DFT results

| Compound | Case | Functional | Remark | Result |
|---|---|---|---|---|
| amorphous Al2O3 with 7.2×10¹⁴ OH/cm² | MoO2Cl2 adsorbed on a full inhibitor layer of trichloro(propyl)silane (bound by Si(nPr)Cl3 + H* → SiC3H7Cl2* + HCl; 2.7 per nm²), 1.11 nm² supercell, gas pressure 10 Pa | transition-state theory on rev-vdW-DF2//r²SCAN+rVV10 | not checked against measurements; one patch of a glass that a learned potential made; the slab has a lower form; with estimated vibrations | lg θeq for molecular adsorption at 400 °C, with no reactions considered -8.7 |
| amorphous SiO2 with 4.1×10¹⁴ OH/cm² | bis(cyclopentadienyl)dihydridomolybdenum adsorbed on a full inhibitor layer of (dimethylamino)trimethylsilane (bound by SiMe3(NMe2) + H* → SiC3H9* + C2H7N; 2.8 per nm²), less one molecule per cell,, 1.45 nm² supercell, gas pressure 10 Pa | transition-state theory on r²SCAN+rVV10 | not checked against measurements; one patch of a glass that a learned potential made; the slab has a lower form; with estimated vibrations | lg θeq for molecular adsorption at 250 °C, with no reactions considered -7.1 |
| amorphous Si3N4 with 4.3 NH2 and 4.3 NH per 100 Å² of surface | tricarbonyl(trimethylenemethane)ruthenium adsorbed on a full inhibitor layer of dichlorodimethylsilane (bound by SiMe2Cl2 + H* → SiC2H6Cl* + HCl; 2.6 per nm²), 1.16 nm² supercell, gas pressure 10 Pa | transition-state theory on r²SCAN+rVV10 | not checked against measurements; one patch of a glass that a learned potential made; the slab has a lower form; with estimated vibrations | lg θeq for molecular adsorption at 250 °C, with no reactions considered -9.2 |
| Si(100)-(2×1) with two H per dimer, one on each dimer atom | AsH3 adsorbed, 1.18 nm² supercell, gas pressure 10 Pa | transition-state theory on r²SCAN+rVV10 | not checked against measurements | lg θeq for molecular adsorption at 250 °C, with no reactions considered -9.2 |